Hf3ZrO8 (space group P1), P1 order with 41% unlike pairs by PBEsol => E_rel (reference: P1 ordering, 50% unlike pairs) 0.044 meV/atom